Simulation summary

| Crystal | Symmetry | System | Method | Remark | Mean electron effective mass [electron masses] |
|---|---|---|---|---|---|
| CoI3 | C2/m | sheet, 1 layer | r2SCAN+rVV10 | doubtful | 7.11 |
| Ba2MgBi2 | Ibam, No. 72 | - | PBEsol | - | 0.31 |
| RbInP | C2/m | - | r²SCAN | - | 0.34 |
| Sb2STe2 | R-3m | sheet, 1 layer | r2SCAN+D3(BJ) | - | 0.12 |
| Te2Se | R3m, No. 160 | freestanding sheet, 1L nanosheet | LDA | - | 0.09 |
| Mg2ZnCd3SeSTe4 | Cm | - | r²SCAN | - | 0.14 |
| ZrSn2S2Se4 | Cm | - | r2SCAN+D3(BJ) | - | 0.84 |
| ScInZnSe3 | P21/m, No. 11 | - | TASK | - | 0.96 |